A surface Co atom (bonded to 9 Co, and to Ge of the adsorbate; level with the adsorbate-free surface's top heavy atom) beside the adsorbed product of the step GeH4 → GeH3* + H* on bare Co(0001) surface (coverage 1.19 per nm²) was studied in r²SCAN on r²SCAN+rVV10 geometries (remark: the product may have lower forms), where its Q<sub>Bader</sub> of Co (ground state) equals 0.02 e, its Bader charge on Co in the core-hole state, including the charge of the hole equals -0.08 e, its local spin magnetic moment on Co in the ground state equals 1.85 μB and its spin moment on the cobalt atom in the core-hole final state equals 0.50 μB. Within r²SCAN on r²SCAN+rVV10 geometries, a Co atom (in C11H10Co2O5; bonded to 5 C and Co) of the adsorbed product of the step CCTBA → CO* + C11H10Co2O5* (CCTBA dissociates at its Co-C bond) on bare TiN(100) (coverage 0.86 per nm²) (remark: the product may have lower forms; a charge-transfer final state, so the main line may lie higher) is found to have a Bader charge on Co in the core-hole state, including the charge of the hole of 0.38 e and a change in adsorbate Bader electron population from the ground state to the core-hole state (overestimates electron transfer) of 0.72.